Computed values

Calculations on Cl4 Cr1 Fe1 (space group No. 8) (-2.4% biaxial strain parallel to (001)) with LDA yield a density of electronic states g(E) within roughly 0.2 eV on either side of the Fermi level of 0.701 states/eV per atom, a spin polarization P close to the Fermi level of -15.30 %, a largest local magnetic moment (spin contribution) of 3.620 μ_B, a total energy per atom referenced to zero strain of 7.274 meV atom⁻¹ and an avg. in-plane stress (+ = tension) of -2.473 GPa. Calculations on L21 Co<sub>2</sub>FeGa with LDA yield a density of electronic states g(E) within roughly 0.2 eV on either side of the Fermi level of 0.396 states/eV per atom, a mean magnitude of the group velocity on the Fermi surface of 4.634 10⁵ m/s, a spin polarization P close to the Fermi level of 13.22 % and a largest local magnetic moment (spin contribution) of 2.614 μ_B. With GGA-PBE, we obtain for C15 MgCu<sub>2</sub> (under 10 GPa pressure) a density of electronic states g(E) within roughly 0.2 eV on either side of the Fermi level of 0.409 states/eV per atom. Calculations on C3 Ge1 Pb4 (space group No. 160) with LDA yield a density of electronic states g(E) within roughly 0.2 eV on either side of the Fermi level of 0.195 states/eV per atom.